Simulation summary

formula  case  theory  remark  energy of the transition state relative to the gas-phase reactant [eV]
the reaction HI* → H* + I* on Ir(111) precovered with 1.9 (Cp) per nm²  1.61 nm² cell  r2SCAN+rVV10//rev-vdW-DF2  the same calculation in rev-vdW-DF2 missed its lab check on clean surfaces' barriers; the layer has a lower arrangement that the search missed; counts from the reactant's rearranged layer; the top may be too high, as its layer is in a higher form than the reactant's; any barrier to entering the layer is left out; the saddle is mainly another motion than the bond's breaking  -0.42
RuCl2(CO)3(ads) → RuCl2(CO)2(ads) + CO(ads) on Cl-covered Ru(0001), initial Cl coverage 3.9 atoms nm⁻²  A = 1.02 nm²  r2SCAN+rVV10//rev-vdW-DF2  the same calculation in rev-vdW-DF2 missed its lab check on clean surfaces' barriers; the saddle has no imaginary mode on a rigid slab; the layer rearranges into a higher form than its reference, and a lower one may exist; any barrier to entering the layer is left out  -4.43
Mo(acac)3* ⟶ Mo(acac)2* + acac* over Mo(110) at a precoverage of 4.6 CH$_{3}$ nm⁻²  1.75 nm² cell, acac: acetylacetonate  r2SCAN+rVV10//rev-vdW-DF2  the same calculation in rev-vdW-DF2 missed its lab check on clean surfaces' barriers; any barrier to entering the layer is left out  -1.97